DFT results

Ru(cyclo[CCHCHCHCHCH])(chd)* → Ru(chd)* + cyclo[CCHCHCHCHCH]* on Ru(10-11), chd: 1,3-cyclohexadiene
functional: r2SCAN+rVV10//rev-vdW-DF2
remark: this method puts whole depositions too far uphill
reaction energy with each species adsorbed separately: -0.26 eV

two-atom system of uncharged Kr and Re in free space, lowest potential curve found, separated-atom asymptote set to zero
functional: scalar-relativistic r2SCAN
remark: not checked against measurements; lacks spin-orbit coupling, which matters here
energy relative to the separated atoms at R = 1.1 Å: 144.3 eV
energy relative to the separated atoms at R = 1.2 Å: 94.06 eV
energy relative to the separated atoms at R = 1.3 Å: 62.37 eV
energy relative to the separated atoms at R = 1.4 Å: 41.48 eV
energy relative to the separated atoms at R = 1.5 Å: 27.73 eV
energy relative to the separated atoms at R = 1.6 Å: 18.68 eV

non-crystalline In–Ga–Zn oxide with [In]:[Ga]:[Zn] = 1:1:4, Zn atom (neighbours O at 1.93, 2.01 and 2.02 Å; H at 1.68 and 1.99 Å; nearest metal Zn at 2.65 Å; 1.68 Å from the defect) at an O vacancy holding two H (charge +1; as two H on metals; the missing O was bonded to 1 In and 3 Zn; nearest metals Zn at 1.8 Å, Zn at 1.9 Å, Zn at 2.1 Å, In at 2.6 Å and Ga at 3.2 Å)
functional: HSE06 on r2SCAN geometries
remark: a learned potential made the glass; the isotropic part lacks core polarization; this form is never the stable one in HSE06
a_iso(⁶⁷Zn): -4.7 MHz
smallest-magnitude principal value of the ⁶⁷Zn hyperfine tensor: -5.6 MHz
⁶⁷Zn hyperfine principal value (intermediate in magnitude): 8.2 MHz
⁶⁷Zn hyperfine coupling A_zz (largest-magnitude principal value): -16.7 MHz

gas-phase dissociation GeMe2(NH2)⁻ → GeMe2 + NH2⁻
functional: ωB97M-V//ωB97X-D3(BJ)
remark: not checked against measurements; a structure keeps a stray imaginary mode
fragmentation energy at 0 K: 3.04 eV

single Cu atom on unsupported 1H-phase WSe2 monolayer with a W vacancy and three of the Se atoms bonded to it also missing, cut from the upper face
functional: HSE06+rVV10 on r2SCAN+rVV10 geometries
remark: the same calculation in r2SCAN+rVV10 missed its lab check
binding energy at the most stable site, relative to the free atom (positive = bound): 3.48 eV
energy at the top of the pass-through barrier, relative to the atom far from the sheet: -3.45 eV
energy of the lowest-energy site referenced to the adatom on the pristine sheet: -2.56 eV
transition-state energy for passing through the sheet, relative to an adatom on the pristine sheet: -2.53 eV

hydrogenated a-Si containing 10 atomic percent hydrogen (represented by H12Si108), reaction Si-H + H2O → Si-OH + H2 of one molecule with one Si-H bond, at one 1.5 Å bond picked for a low transition state, with the attacked Si bonded to H at 1.50, Si at 2.30, Si at 2.32 and Si at 2.32 Å, and the leaving H to 1 Si
functional: transition-state theory on r2SCAN+rVV10
remark: not checked against measurements; a learned potential made the glass; no tunnelling or back reaction
decadic logarithm of the kinetic prefactor in s⁻¹ with the zero-point vibrational term at 25 °C: 12.5
log10 of the rate constant in s⁻¹ from the pre-reaction complex at 400 °C: -0.9
decadic logarithm of the kinetic prefactor in s⁻¹ with the zero-point vibrational term at 400 °C: 11.1
log10 of the rate constant in s⁻¹ from the pre-reaction complex at 900 °C: 3.8
decadic logarithm of the kinetic prefactor in s⁻¹ with the zero-point vibrational term at 900 °C: 10.7

gaseous PtOCl⁺, triplet, cation of: chlorooxoplatinum
functional: ωB97M-V//ωB97X-D3(BJ)
remark: the singlet is spin-contaminated, so the true gap is probably about twice this
ΔE(triplet → singlet) excluding zero-point energy: 0.30 eV

an isolated pair of neutral Be and Ir atoms, lowest electronic state found, relative to the separate atoms
functional: scalar-relativistic CCSD(T)
remark: not checked against measurements
energy relative to the separated atoms at R = 0.45 Å: 669.6 eV
energy relative to the separated atoms at R = 0.5 Å: 487.8 eV
energy relative to the separated atoms at R = 0.6 Å: 273.3 eV